Calculated properties

Task: estimate the r²SCAN result for the neutral chlorine vacancy in MnBiS2Cl (Pnma, No. 62) (vs. pure elements, 40 atoms/cell) (remark: not the ground state).
Answer: energy of formation 3.59 eV